We ran DFT-r2SCAN on a recoiling O atom in Al2O3 (corundum structure, bonded to 4 Al, 190-atom cell at 0 K, kicked along [-0.77 -0.23 1 0.05], 53° from pointing at a bonded neighbour, on a line that passes 0.6 Å from the O atom 2.5 Å ahead, one trajectory after a recoil of 24.8 eV) (remark: not checked against measurements) and found that its trajectory's peak potential energy above that of the defect-free crystal is 20.34 eV.
We ran r2SCAN molecular dynamics on a recoiling Si atom in Si3N4 (β-Si3N4 structure, bonded to 4 N, 182-atom cell at 0 K, kicked along [0.23 0.03 -0.26 1], 60° from pointing at a bonded neighbour, on a line that passes 1.2 Å from the N atom 3.4 Å ahead, one trajectory after a recoil of 35.7 eV) and found that its E_pot(t = 3.59 fs) − E_pot(perfect crystal) is 3.45 eV, its E_pot(t = 5.05 fs) − E_pot(perfect crystal) is 5.25 eV, its E_pot(t = 7.32 fs) − E_pot(perfect crystal) is 7.31 eV, its E_pot(t = 11.34 fs) − E_pot(perfect crystal) is 10.43 eV, its E_pot(t = 16.62 fs) − E_pot(perfect crystal) is 14.72 eV and its E_pot(t = 25.37 fs) − E_pot(perfect crystal) is 21.28 eV.
We ran r2SCAN molecular dynamics on a recoiling Si atom in SiGe [F-43m] (bonded to 4 Ge, 144-atom cell at 0 K, kicked along [0.34 0.92 -1], 49° from pointing at a bonded neighbour, on a line that passes 1.0 Å from the Si atom 3.8 Å ahead, one trajectory after a recoil of 10.9 eV) and found that its E_pot(t = 37.45 fs) − E_pot(perfect crystal) is 6.47 eV, its E_pot(t = 55.83 fs) − E_pot(perfect crystal) is 8.39 eV, its E_pot(t = 82.5 fs) − E_pot(perfect crystal) is 8.90 eV, its E_pot(t = 122.25 fs) − E_pot(perfect crystal) is 9.31 eV, its E_pot(t = 186.83 fs) − E_pot(perfect crystal) is 8.84 eV and its E_pot(t = 276.26 fs) − E_pot(perfect crystal) is 8.29 eV.